First-principles data

r2SCAN predicts that NbNaF₆ in R-3 has a heat of formation of -3.36 eV per atom.